Computed values

Formula & Space group & System & Theory & Remark & Result \\
\hline
bare Cu(111) & - & C atom (bonded to H and 2 C, and to Cu of the surface; one of 2 alike) of intact adsorbed ScCp3, coverage 1.14 per nm² & PBEsol ΔSCF on r²SCAN+rVV10 geometries & not checked against measurements; partly dissociated, with a bond stretched by over 18% & core-level C 1s binding-energy shift (relative to C bonded to H, 2 C and Sc in gaseous ScCp3, after adding the adsorbate-free surface's work function) -0.54 eV \\
fluorinated hexagonal (wurtzite) ZnO(10$\bar{1}$0) with a surface F density of 11.9 nm⁻² & - & C atom (bonded to H and 2 O) of intact adsorbed HCOOH, surface concentration Γ = 0.75 nm⁻² & HSE06 ΔSCF on r²SCAN+rVV10 geometries & not checked against measurements; the surface is metastable, as it has a lower form; at best metastable, as a reacted form is lower; less sure, as electrons probably drifted into a level that the hole pulls down & E$_{B}$(C 1s) − E$_{B}$(C 1s of gaseous HCOOH, site bonded to H and 2 O) 0.15 eV \\
hydroxyl-covered monoclinic HfO$_{2}$($\bar{1}$11) with OH densities of 2.3 nm⁻² (terminal) and 2.3 nm⁻² (bridging) & - & C atom (in C11H19O2; bonded to 3 H and C; one of 6 alike) of reacted 2,2,6,6-tetramethyl-3,5-heptanedione (enol) (split into C11H19O2 (on Hf) and H (on O)), surface concentration Γ = 0.57 nm⁻² & r²SCAN ΔSCF on r²SCAN+rVV10 geometries & not checked against measurements; other products may be lower & core-level C 1s binding-energy shift (relative to C bonded to 3 H and C in gaseous Hthd, a mean over 6 such atoms) -0.46 eV; initial-state part of the C 1s shift (relative to C bonded to 3 H and C in gaseous Hthd, a mean over 6 such atoms) 0.58 eV; final-state (screening) part of the C 1s shift (relative to C bonded to 3 H and C in gaseous Hthd, a mean over 6 such atoms) -1.04 eV \\
carbon (C) & Fd$\bar{3}$m & S substitutional adjacent to a C self-interstitial (S$_\text{C}$–C$_\text{i}$), charge +2, atom: C with 3 C at 1.31 to 1.50 Å and 1 S at 1.73 Å, part of the defect & r²SCAN ΔSCF & such values missed their lab check; one k-point can split like atoms by about 0.3 eV & C 1s core-level binding energy shift from the defect-free crystal 0.29 eV; initial-state C 1s binding-energy shift with respect to the pristine crystal 0.48 eV; final-state contribution to the C 1s core-level shift relative to the perfect crystal -0.19 eV \\
clean W(110) & - & C atom (bonded to 3 H and Ga) of intact adsorbed GaMe3, surface concentration Γ = 0.88 nm⁻² & PBEsol ΔSCF on r²SCAN+rVV10 geometries & not checked against measurements; at best metastable, as a reacted form is lower & E$_{B}$(C 1s) + Φ(adsorbate-free surface) − E$_{B}$(C 1s, C bonded to 3 H and Ga in gas-phase GaMe3) -1.34 eV \\
bare (100) face of TiN & - & C atom (bonded to H and C, and to Ti of the surface; one of 2 alike) of intact adsorbed C2H2, surface concentration Γ = 0.86 nm⁻² & RPBE ΔSCF on r²SCAN+rVV10 geometries & not checked against measurements & vacuum-referenced C 1s binding-energy shift ΔE$_{b}$ (adsorbate-free work function φ added) from C attached to H and C in gaseous C$_{2}$H$_{2}$ -6.32 eV \\
0.25 ML O(fcc)/Ir(111)-(2×2) & - & C atom (bonded to 3 H and N) of intact adsorbed MeNH2, surface concentration Γ = 0.98 nm⁻² & RPBE ΔSCF on r²SCAN+rVV10 geometries & not checked against measurements & core-level C 1s binding-energy shift (relative to C bonded to 3 H and N in gaseous MeNH2, after adding the adsorbate-free surface's work function) -0.53 eV \\
clean Al(111) & - & C atom (in C6H14N; bonded to H, N and 2 C; one of 2 alike) of the adsorbed product of the step SiH3(NiPr2) → SiH3* + NiPr2*, surface concentration Γ = 0.91 nm⁻² & r²SCAN ΔSCF on r²SCAN+rVV10 geometries & not checked against measurements; the product may have lower forms & core-level C 1s binding-energy shift (relative to C bonded to H, N and 2 C in gaseous SiH3(NiPr2), after adding the adsorbate-free surface's work function) -1.82 eV; initial-state part of the C 1s shift (relative to C bonded to H, N and 2 C in gaseous SiH3(NiPr2), after adding the adsorbate-free surface's work function) -0.04 eV; final-state (screening) part of the C 1s shift (relative to C bonded to H, N and 2 C in gaseous SiH3(NiPr2), after adding the adsorbate-free surface's work function) -1.78 eV \\
hydroxylated α-Al$_{2}$O$_{3}$ (0001) facet with bridge-bonded OH at a surface concentration of 15.3/nm² & - & C atom (in a molecule with no bond to the surface; bonded to 3 C and Ru; one of 2 alike) of intact adsorbed Ru(EtCp)2, surface concentration Γ = 0.73 nm⁻² & r²SCAN ΔSCF on r²SCAN+rVV10 geometries & not checked against measurements & core-level C 1s binding-energy shift (relative to C bonded to 3 C and Ru in gaseous Ru(EtCp)2) -0.84 eV; initial-state part of the C 1s shift (relative to C bonded to 3 C and Ru in gaseous Ru(EtCp)2) -0.18 eV; final-state (screening) part of the C 1s shift (relative to C bonded to 3 C and Ru in gaseous Ru(EtCp)2) -0.66 eV \\
bare (10$\bar{1}$0) face of AlN & - & C atom (bonded to 3 H and C; C-C 1.52 Å) of intact adsorbed SiH3(NiPr2), surface concentration Γ = 1.08 nm⁻² & r²SCAN ΔSCF on r²SCAN+rVV10 geometries & not checked against measurements; at best metastable, as a reacted form is lower & ΔE$_{B}$(C 1s) relative to C coordinated by 3 H and one C in SiH$_{3}$(NiPr$_{2}$) gas -0.20 eV; initial-state C 1s binding energy shift with respect to C bound to 3 H and another C in gaseous SiH$_{3}$(NiPr$_{2}$) 0.99 eV; core-hole screening contribution to the C 1s binding energy shift with respect to C bound to 3 H and another C in gaseous SiH$_{3}$(NiPr$_{2}$) -1.19 eV \\
SiO$_{2}$/4H-SiC stack with (0001) and (000-1) interfaces & - & C atom (bonded to 3 Si at 1.84 to 1.90 Å and 1 Sb at 2.14 Å; bonded to the added Sb; 1.4 Å into the 4H-SiC from the interface at the Si face (0001) of 4H-SiC) at a Si dangling bond (backed by three C) with Sb in place of the Si (charge 0; 0.3 Å into the 4H-SiC from the interface at the Si face (0001) of 4H-SiC) in a stack & r²SCAN ΔSCF on HSE06 geometries & atoms' shifts narrowly missed their lab check; one small model of the interface & C 1s core-level shift (CLS) referenced to the same atom in the defect-free cell -0.15 eV \\
clean (100) surface of germanium with p(2×2) ordering of buckled dimers & - & C atom (bonded to 2 H, C and Ga; C-C 1.53 Å, C-Ga 1.98 Å; one of 2 alike) of intact adsorbed GaEt3, surface concentration Γ = 0.78 nm⁻² & r²SCAN ΔSCF on r²SCAN+rVV10 geometries & not checked against measurements; at best metastable, as a reacted form is lower & CLS of C 1s relative to C bonded to 2 H, C and Ga in triethylgallium vapour -1.40 eV; initial-state C 1s CLS relative to C bonded to 2 H, C and Ga in gas-phase TEGa 0.15 eV; final-state (screening) part of the C 1s shift (relative to C bonded to 2 H, C and Ga in gaseous GaEt3) -1.55 eV \\
α-cristobalite SiO$_{2}$(101) slab with single (Q3) silanols at a coverage of 4.9 nm⁻² & - & C atom (in C7H14HfN3; bonded to 3 H and N; one of 2 alike) of the adsorbed product of the step O-Hf(C5H5)(NMe2)2* + N2H4 → O-Hf(C5H5)(NMe2)(NHNH2)* + HNMe2 (earlier: HfCp(NMe2)3 binds at O-H and loses NMe2 as HNMe2), surface concentration Γ = 0.61 nm⁻² & r²SCAN ΔSCF on r²SCAN+rVV10 geometries & not checked against measurements; the product may have lower forms & C 1s core-level shift relative to C bonded to 3 H and one N in gas-phase CpHf(NMe2)3 0.39 eV; initial-state term of the carbon 1s core-level shift (CLS), taking carbon bonded to 3 H and N in an isolated (C₅H₅)Hf[N(CH₃)₂]₃ molecule as zero 0.92 eV; final-state (relaxation) contribution to the C 1s binding-energy shift vs C bound to 3 H and one N in gaseous CpHf(NMe2)3 -0.53 eV \\
clean Ru(0001) & - & C atom (bonded to 3 C) of intact adsorbed Pt(MeCp)Me3, surface concentration Γ = 0.99 nm⁻² & PBEsol ΔSCF on r²SCAN+rVV10 geometries & not checked against measurements; partly dissociated, with a bond stretched by over 18%; at best metastable, as a reacted form is lower & core-level C 1s binding-energy shift (relative to C bonded to 3 C and Pt in gaseous Pt(MeCp)Me3, after adding the adsorbate-free surface's work function) -1.32 eV \\
bare NiAl(110) & - & C atom (bonded to H, 2 C and Hf; one of 5 alike) of intact adsorbed HfCp(NMe2)3, coverage 1.08 per nm² & PBEsol ΔSCF on r²SCAN+rVV10 geometries & not checked against measurements; the hole is probably overscreened in this small cell; a charge-transfer final state, so the main line may lie higher & core-level C 1s binding-energy shift (relative to C bonded to H, 2 C and Hf in gaseous HfCp(NMe2)3, after adding the adsorbate-free surface's work function) 0.28 eV \\
bare TiO$_{2}$ anatase (101) surface & - & C atom (bonded to 3 H and Al; one of 2 alike) of intact adsorbed AlMe2(OiPr), surface concentration Γ = 0.86 nm⁻² & r²SCAN ΔSCF on r²SCAN+rVV10 geometries & not checked against measurements & C 1s BE shift from the gas-phase DMAI value for C with bonds to 3 H and Al -1.14 eV; initial-state part of the C 1s shift (relative to C bonded to 3 H and Al in gaseous AlMe2(OiPr)) 0.01 eV; final-state (screening) component of the C 1s core-level shift relative to C bonded to 3 H and one Al neighbour in gaseous dimethylaluminium isopropoxide -1.15 eV \\
clean Ta(110) & - & C atom (bonded to 2 H, C and S) of intact adsorbed EtSH, surface concentration Γ = 0.81 nm⁻² & PBEsol ΔSCF on r²SCAN+rVV10 geometries & not checked against measurements; at best metastable, as a reacted form is lower & core-level C 1s binding-energy shift (relative to C bonded to 2 H, C and S in gaseous EtSH, after adding the adsorbate-free surface's work function) -1.78 eV \\
chlorine-passivated Si$_{0.5}$Ge$_{0.5}$(100)-2×1 surface (one Cl on each dimer atom) & - & C atom (in C2H6Al; bonded to 3 H and Al; one of 2 alike) of reacted AlMe3 (split into C2H6AlCl (with Cl from the slab, on Cl) and CH3 (on Si)), surface concentration Γ = 0.82 nm⁻² & r²SCAN ΔSCF on r²SCAN+rVV10 geometries & not checked against measurements; one random arrangement of the alloy; other products may be lower & ΔE$_{B}$(C 1s) relative to gaseous Me3Al (reference C bound to 3 H and Al) -0.99 eV; initial-state shift ΔE$_{init}$(C 1s) relative to C bonded to 3 H and Al in a free AlMe3 molecule 0.44 eV; final-state effect on the carbon 1s binding-energy shift relative to carbon bonded to 3 H and Al in gas-phase TMA -1.43 eV \\
bare β-Si3N4(0001) & - & C atom (in CH3; bonded to 3 H, and to Si of the surface) of the adsorbed product of the step AlMe2(OiPr) → AlMe(OiPr)* + Me*, coverage 0.67 per nm² & PBEsol ΔSCF on r²SCAN+rVV10 geometries & not checked against measurements; the surface is metastable, as it has a lower form; the product may have lower forms & C 1s BE shift from the gas-phase DMAI value for C with bonds to 3 H and Al -0.60 eV \\
clean Mo(110) & - & C atom (bonded to 2 H, O and C; one of 3 alike) of intact adsorbed (3-aminopropyl)triethoxysilane, surface concentration Γ = 0.65 nm⁻² & r²SCAN ΔSCF on r²SCAN+rVV10 geometries & not checked against measurements & core-level C 1s binding-energy shift (relative to C bonded to 2 H, O and C in gaseous APTES, after adding the adsorbate-free surface's work function) -0.60 eV; initial-state part of the C 1s shift (relative to C bonded to 2 H, O and C in gaseous APTES, after adding the adsorbate-free surface's work function) 1.94 eV; final-state (screening) part of the C 1s shift (relative to C bonded to 2 H, O and C in gaseous APTES, after adding the adsorbate-free surface's work function) -2.54 eV \\
hydroxylated (0001) surface of hexagonal La$_{2}$O$_{3}$ with 10.0 OH groups per nm² & - & C atom (bonded to N and 2 C) of intact adsorbed aniline, surface concentration Γ = 0.83 nm⁻² & HSE06 ΔSCF on r²SCAN+rVV10 geometries & not checked against measurements; one of several forms of this termination; the surface is metastable, as it has a lower form; a bond of the surface opens; a little less sure, as it converged slowly & C 1s binding energy shift vs. C bound to N and 2 C in gaseous aniline -0.96 eV \\
bare MgO(100) & - & C atom (bonded to 3 F and C; C-F 1.32 to 1.37 Å, C-C 1.54 Å) of intact adsorbed hexafluoroacetylacetone (enol), coverage 0.71 per nm² & r²SCAN ΔSCF on r²SCAN+rVV10 geometries & not checked against measurements; at best metastable, as a reacted form is lower; a bond of the surface opens; less sure, as electrons probably drifted into a level that the hole pulls down & C 1s BE shift relative to the C site in gaseous H(hfac) with bonds to 3 F and C and heavy-atom neighbors at 1.32, 1.34, 1.35 and 1.54 Å -1.92 eV; final-state (screening) part of the C 1s shift (relative to C bonded to 3 F and C in gaseous Hhfac, 1.32, 1.34, 1.35 and 1.54 Å from its heavy neighbours) -1.06 eV \\
hydroxylated monoclinic ZrO2(-111), with 4.5 bridging OH per nm² & - & C atom (bonded to H and 2 C; one of 3 alike) of intact adsorbed ZrCp(NMe2)3, coverage 0.75 per nm² & HSE06 ΔSCF on r²SCAN+rVV10 geometries & not checked against measurements; partly dissociated, with a bond stretched by over 18%; a bond of the surface opens & C 1s core-level shift (CLS) vs. C bonded to H, 2 C and Zr in gas-phase ZrCp(NMe2)3 -1.69 eV \\
Si(100)-(2×1):F with F–Si–Si–F dimers & - & C atom (in C4F5; bonded to 2 F and C; C-F 1.30 to 1.31 Å, C-C 1.34 Å) of reacted hexafluorobutadiene (split into C4F5 (on Si) and F (on Si)), surface concentration Γ = 0.85 nm⁻² & r²SCAN ΔSCF on r²SCAN+rVV10 geometries & not checked against measurements; other products may be lower; less sure, as electrons probably drifted into a level that the hole pulls down & ΔE$_{B}$(C 1s) relative to C coordinated by 2 F and one C in C$_{4}$F$_{6}$ gas -0.87 eV; core-hole screening contribution to the C 1s binding energy shift with respect to C bound to 2 F and another C in gaseous C$_{4}$F$_{6}$ -2.03 eV \\